| Compound | Symmetry | Case | Functional | Remark | Result |
|---|---|---|---|---|---|
| SnPtS$_2$Se$_2$ | - | Bi incorporated on the Se sublattice ($\mathrm{Bi_{Se}}$) in a sheet, dopant: Bi, 25% | DFT (LDA) | doubtful | density of states within about 0.4 eV of the Fermi level 0.278 states/eV per atom |
| rutile-type IrO$_2$ | - | neutral H interstitial defect ($\mathrm{H_{i}}$), cell size N$_{atoms}$ = 24 | DFT (r2SCAN) | doubtful: the average over energy may be far from the value at the Fermi level itself, and can even change the other way | density of states within about 0.4 eV of the Fermi level 0.439 states/eV per atom |
| alpha-Ta | - | neutral H interstitial defect ($\mathrm{H_{i}}$), cell size N$_{atoms}$ = 32 | DFT (r2SCAN) | - | density of states within about 0.4 eV of the Fermi level 1.196 states/eV per atom |
| Mo$_3$GeSi$_5$ | Fmm2 | neutral missing Si atom ($\mathrm{v_{Si}}$) (next to 3 Ge, 5 Mo and 2 Si), cell size N$_{atoms}$ = 27 | r2SCAN+SOC | - | density of states within about 0.4 eV of the Fermi level 0.381 states/eV per atom |
| NiSi$_2$ | Fm$\bar{3}$m | - | DFT-PBE | - | density of states within about 0.4 eV of the Fermi level 0.270 states/eV per atom |
| Mg$_5$Au | R32 | Pt incorporated on the Au sublattice ($\mathrm{Pt_{Au}}$), on 1 of 4 sublattice sites | DFT-PBE | doubtful | density of states within about 0.4 eV of the Fermi level 0.337 states/eV per atom |
| Li$_4$CuFeCl$_8$ | C2/m | - | BLYP | - | density of states within about 0.4 eV of the Fermi level 0.285 states/eV per atom; spin polarisation near the Fermi level -48.84 %; largest spin moment on one atom 3.734 μB |
| B2 NiAl | Pm$\bar{3}$m | neutral missing Ni atom ($\mathrm{v_{Ni}}$), cell size N$_{atoms}$ = 32 | DFT-PBE | - | density of states within about 0.4 eV of the Fermi level 0.427 states/eV per atom |
| ordered Sn$_{0.125}$Ge$_{0.875}$ | Amm2 | neutral missing Sn atom ($\mathrm{v_{Sn}}$), cell size N$_{atoms}$ = 32 | DFT-PBE | - | density of states within about 0.4 eV of the Fermi level 0.214 states/eV per atom |
| RuNiAl$_6$ | P$\bar{6}$m2 | Mn incorporated on the Ru sublattice ($\mathrm{Mn_{Ru}}$), on 1 of 4 sublattice sites | DFT-PBE | - | density of states within about 0.4 eV of the Fermi level 0.312 states/eV per atom |
| V$_2$W$_2$MoC$_3$N$_2$ | Cm | S incorporated on the C sublattice ($\mathrm{S_{C}}$) (next to 2 Mo, 1 V and 3 W), dopant: S, 16.7% | AM05 | - | density of states within about 0.4 eV of the Fermi level 0.247 states/eV per atom |
| CoCuSi4 | R-3m | - | PW91 | - | density of states within about 0.4 eV of the Fermi level 0.289 states/eV per atom |
| NbWS$_2$Se$_2$ | P3m1 | neutral antisite S on the W sublattice ($\mathrm{S_{W}}$), cell size N$_{atoms}$ = 24 | PBE+D3(BJ) | - | density of states within about 0.4 eV of the Fermi level 0.550 states/eV per atom |
| L12 HfIr$_3$ | - | neutral missing Hf atom ($\mathrm{v_{Hf}}$), cell size N$_{atoms}$ = 32 | DFT-PBEsol | - | density of states within about 0.4 eV of the Fermi level 0.869 states/eV per atom |
| L12-ordered Au$_3$Ag | - | Cd incorporated on the Ag sublattice ($\mathrm{Cd_{Ag}}$), on 1 of 8 sublattice sites | DFT-PBEsol | - | density of states within about 0.4 eV of the Fermi level 0.298 states/eV per atom |
| Ni$_3$GeSi$_2$ | Pmmn | - | DFT-PBE | - | density of states within about 0.4 eV of the Fermi level 0.308 states/eV per atom; shear modulus (Hill average) 56.85 GPa; Young's modulus (Hill average) 152.2 GPa; Poisson's ratio (Hill average) 0.339; longitudinal speed of sound in a polycrystal 5.831 km/s; transverse speed of sound in a polycrystal 2.877 km/s |